First-principles data

Calculations on I at the Te position (I$_{Te}$) (5-fold site) in lanthanum telluride La$_4$Te$_7$ (Cmm2, no. 35) (1 in every 21 substituted) with r2SCAN+D3(BJ)-ATM (remark: doubtful) yield a substitution energy of -0.05 eV. Calculations on the (100) surface of Ca2Pd6Sb (C2/m) (14.2 Å film) with HSE06 yield a work function of 3.81 eV. With r2SCAN, we obtain for Ta at the Hf position (Ta$_{Hf}$) in HfGeO$_4$ (C2/c, no. 15) (1 in every 4 substituted) a lattice constant a of 6.856 Å, a lattice constant b of 10.39 Å, a lattice constant c of 4.849 Å, a mean distance from the doped site to its 8 nearest neighbours of 2.167 Å and a change in volume per atom of -0.607 %. Calculations on BaSrUCoO$_6$ (F$\bar{4}$3m, no. 216) with GAM yield a largest spin moment on one atom of 2.586 μB.